First-principles data

1. BaSrBeAs₂ (barium strontium beryllium arsenide) (space group Cmc2₁): HSE12s+SOC (remark: doubtful: the gap is so narrow that the bands may be inverted) hole conductivity effective mass (directional harmonic mean) 0.304 m_0
2. ordered CsPbICl₁.₅Br₀.₅ (space group Amm2): r2SCAN+SOC (remark: doubtful: the cell and its end members may not have kept one structure) energy relative to the composition-weighted average of Cs₂Pb₂Cl₅Br and Cs₂Pb₂I₅Br in their Amm2 forms 6.852 meV per atom
3. RhAsSe (space group P213): r2SCAN+rVV10 (remark: doubtful: it includes the strain energy of another functional's geometry) formation energy from the elements -0.7 eV per atom
4. BaSr3CaTe5 (space group Cm): PBEsol average high-frequency dielectric constant 6.391, polarization-averaged long-wavelength refractive index 2.528
5. CsRbCdZn₂O₄ (space group Cm): TPSS average electron effective mass 0.32 m_0
6. Cr3Si-type Nb₃Si: HSE12s DOS near E_F (about ±0.4 eV) 0.938 states/eV per atom
7. Sr2TiGaN (space group P4/mmm): SevenNet-l3i5 (machine-learned potential) (remark: without LO-TO splitting) highest optical phonon frequency at Γ 208 1/cm
8. intermetallic W₅Mo (space group P4/mmm): PET-MAD-S 1.6 (machine-learned potential) atomic volume 16 A^3/atom